DFT (r2SCAN) predicts that an O atom (bonded to 3 In; 3.66 Å from the defect) at an O vacancy holding one H (charge -1; as H on metal; the missing O was bonded to 1 In, 1 Ga and 1 Zn; nearest metals Zn at 1.8 Å, In at 1.8 Å, In at 2.8 Å, In at 2.9 Å and Ga at 3.1 Å) in amorphous indium gallium zinc oxide with an atomic ratio of In:Ga:Zn = 4:2:3 (remark: not checked against measurements; a learned potential made the glass; metals trap two of the electrons, and in HSE06 such forms are almost never as stable as charge +1; without the cell's charged background, about 0.2 eV higher per unit of positive charge; with the core hole its sign may differ) has an O 1s binding energy shift in the initial-state approximation, relative to the O mean in the pristine film of -0.64 eV and an initial-state contribution to the O 1s binding energy shift, referenced to the same atom with no defect present of -0.27 eV.

r2SCAN ΔSCF on r2SCAN+rVV10 geometries predicts that an O atom (in CO2; bonded to C) of reacted CO2 (turned into C2H3O2 (with CH3 from the slab, on Si)) on a-SiO$_2$ with CH$_3$ bonded to surface Si at 4.1 groups/nm² (surface coverage 0.69 nm⁻²) (remark: its lab check passed, but had no case like this; one small patch, and a learned potential made the glass; other products may be lower) has an O 1s core-electron binding energy (CEBE) from the adsorbate-free substrate's vacuum level on a scale anchored to one measured line of 536.95 eV, an O 1s BE shift from the substrate signal of -0.39 eV, a ΔBE_initial(O 1s) vs. substrate peak of -0.55 eV and a relaxation contribution to the O 1s chemical shift with respect to the substrate peak of 0.16 eV.